Computed values

r2SCAN on HSE06 geometries predicts that a nearest-neighbor v_Ga–Mn_Ga pair in gallium nitride GaN (charge -2, spin 3/2, about Cs symmetry, nucleus: Ga with 4 N at 1.85 to 1.98 Å, 3.17 Å from the atom with the most spin, mean of 2 alike) (remark: may be spin-contaminated; the isotropic part lacks core polarization; in a test radical the isotropic part was over 25% off the all-electron value) has an isotropic ⁶⁹Ga hyperfine coupling a of 25.0 MHz and an axial ⁶⁹Ga hyperfine coupling b (A∥ = a + 2b) of 1.45 MHz.
r2SCAN on HSE06 geometries gives Ca on Ga's site next to In on Ga's site in beta-Ga2O3 in C2/m (charge 0, spin 1/2, on the Ga site with 6 O at a mean 2.00 Å and the Ga site with 6 O at a mean 2.00 Å, about C1 symmetry, nucleus: Ga with 6 O at 1.93 to 2.06 Å, 2.06 Å from the atom with the most spin) (remark: the isotropic part lacks core polarization; in a test radical the isotropic part was over 25% off the all-electron value) an isotropic ⁶⁹Ga hyperfine coupling a of -44.7 MHz and an axial ⁶⁹Ga hyperfine coupling b (A∥ = a + 2b) of -0.52 MHz.